Computed values

| Crystal | Symmetry | System | Method | Remark | Result |
|---|---|---|---|---|---|
| amorphous InGaZnO4 of low density (5.24 g/cm³) | - | O atom (bonded to 1 In and 2 Ga; 3.76 Å from the defect) at interstitial H (charge -1; as a hydroxyl; nearest metals Zn at 2.4 Å, Zn at 2.4 Å, Ga at 2.6 Å, In at 2.9 Å and In at 3.5 Å) | DFT-r2SCAN | not checked against measurements; a learned potential made the glass; it may ionize in a larger cell; metals trap two of the electrons, and in HSE06 such forms are almost never as stable as charge +1; without the cell's charged background, about 0.2 eV higher per unit of positive charge; with the core hole its sign may differ | initial-state contribution to the O 1s binding energy shift from the average over O atoms in the defect-free film 0.23 eV; O 1s binding energy shift in the initial-state approximation, relative to the same atom without the defect -0.01 eV |
| CHNH(a) → CNH(a) + H(a) on the Si-terminated (101̄2) face of NbSi₂ | - | - | r2SCAN+rVV10//rev-vdW-DF2 | the same calculation in rev-vdW-DF2 missed its lab check | E_a from the adsorbed reactant 1.15 eV |
| amorphous HfO₂ film surface with an areal OH density of 6.7/nm² | - | reaction [C4H4N]* + HfCp(NMe2)3 → NMe2* + [C4H4N]Hf(C5H5)(NMe2)2 (HfCp(NMe2)3 = (cyclopentadienyl)tris(dimethylamido)hafnium) at a full inhibitor layer of pyrrole (bound by pyrrole + OH* → C4H4N* + H2O; 3.3 per nm²), less one molecule per cell,, surface cell area 1.19 nm², p = 10 Pa | transition-state theory on rev-vdW-DF2//r2SCAN+rVV10 | not checked against measurements; one patch of a glass that a learned potential made; with estimated vibrations | Arrhenius activation energy for product desorption into the gas phase at 250 °C 0.99 eV; log10 of the first-order rate constant for desorption of the gaseous product in s⁻¹ at 250 °C 10.8 |
| interstitial O₂ in a-InGaZnO with In:Ga:Zn = 2:3:1 | - | cavity-adjacent site, triplet η¹-O₂ on In when q = 0, r(In–O) = 2.53 Å, terminal O not metal-coordinated, E_C − E_F = 0, relative to O₂(g) | DFT-r2SCAN | a learned potential made the glass; not checked against measurements, and a related check on crystals missed; without dispersion; one site in one model | formation energy of the defect in the 0 charge state 0.59 eV; formation energy of the defect in the -1 charge state -0.08 eV; formation energy of the defect in the -2 charge state -0.58 eV |
| gaseous C2F | - | name: fluoroethynyl radical | binary-encounter-Bethe (BEB) theory on Hartree-Fock orbitals with an ωB97M-V threshold | not checked against measurements | total electron-impact ionization cross section at 100 eV 4.19 Å²; total electron-impact ionization cross section at 200 eV 3.56 Å²; total electron-impact ionization cross section at 500 eV 2.22 Å²; total electron-impact ionization cross section at 1000 eV 1.38 Å² |
| pristine W(110) | - | ordered monolayer of the alkyne C20H38 (R-C≡CH → RCC* + ½ H2, R = octadecyl), packing density 4.04 molecules/nm², 2 per supercell | rev-vdW-DF2 | this kind of calculation missed its lab check; such changes were mostly too negative | work-function modification Δϕ due to the coating -1.11 eV |
| Ti2AlN | P63/mmc | Co migration by the vacancy mechanism, on Al's site, paired with a vacancy of Al | PBEsol on r2SCAN geometries | the same calculation in r2SCAN missed its lab check; diffusion in real samples may be far faster | activation energy of diffusion with equilibrium vacancies, referenced to bulk Al 4.05 eV |
| bare Cu(111) surface | - | reaction HfCl4 → HfCl3* + Cl* at a full inhibitor layer of hexafluoroacetylacetone (enol) (bound by Hhfac → C5HO2F6* + ½ H2; 2.7 per nm²), less one molecule per cell,, surface cell area 1.48 nm², p = 10 Pa | transition-state theory on optB88-vdW//r2SCAN+rVV10 | not checked against measurements; the inhibitors move aside, over an unknown barrier; the product can fall back, so it assumes a further step that takes 1 s; with estimated vibrations | log10 of the net rate per site in s⁻¹ at 150 °C, ignoring competing reactions -4.7; log10 of the net rate per site in s⁻¹ at 250 °C, ignoring competing reactions -6.2; log10 of the net rate per site in s⁻¹ at 350 °C, ignoring competing reactions -7.1 |
| Al(CH₃)₃I(a) → Al(CH₃)₃(a) + I(a) on the Al-terminated (110) face of Al₃Ti | - | - | optB88-vdW//rev-vdW-DF2 | the same calculation in rev-vdW-DF2 missed its lab check; only an estimate, as no saddle converged | E_a from the adsorbed reactant 0.16 eV |
| hydroxylated (1̄11) surface of monoclinic ZrO₂, with 4.5 bridging OH groups per nm² | - | tetrakis(dimethylamido)zirconium adsorbed on a full inhibitor layer of bis(dimethylamino)dimethylsilane (bound by SiMe2(NMe2)2 + H* → SiC4H12N* + C2H7N; 2.3 per nm²), 1.33 nm² of surface per supercell | transition-state theory on ωB97M-V//r2SCAN+rVV10 | not checked against measurements; the reference layer relaxed to a lower form; with estimated vibrations | base-10 logarithm of the rate constant for desorption of the intact molecule in s⁻¹ at 150 °C 12.0 |
| reaction SiF₃I(g) + e⁻ → SiF₂I⁺(g) + F(g) + 2e⁻ | - | - | CCSD(T)//ωB97X-D3(BJ) | not checked against measurements | thermochemical threshold at 0 K 14.87 eV |
| amorphous In-Ga-Zn oxide (In:Ga:Zn = 4:2:3) | - | O atom (bonded to 2 Ga and 1 Zn; 2.91 Å from the defect) at interstitial H (charge -1; as a hydroxyl; nearest metals Zn at 2.5 Å, Zn at 2.5 Å, In at 2.6 Å, In at 2.9 Å and In at 3.0 Å) | DFT-r2SCAN | such values missed their lab check; a learned potential made the glass; it may ionize in a larger cell; metals trap two of the electrons, and in HSE06 such forms are almost never as stable as charge +1 | oxygen-17 quadrupolar coupling C_Q 5.58 MHz; electric field gradient asymmetry parameter 0.60 |